Calculated properties

transition-state theory on ωB97M-V//r²SCAN+rVV10 predicts that the reaction O-[C3H9Si]* + Ru(dmpd)2 → O-Ru(dmpd)* + [C3H9Si]dmpd (Ru(dmpd)2 = bis(2,4-dimethylpentadienyl)ruthenium) at a full inhibitor layer of (dimethylamino)trimethylsilane (bound by SiMe3(NMe2) + H* → SiC3H9* + C2H7N; 2.8 per nm²) on a-SiO2 slab with 4.1 surface OH per nm² (1.45 nm² periodic slab, gas held at 10 Pa) (remark: not checked against measurements; from a constrained structure, not a true saddle; one patch of a glass that a learned potential made; the slab has a lower form; with estimated vibrations) has a log10 of the rate constant of the reaction from the adsorbed state in s⁻¹ (250 °C) of -30.5.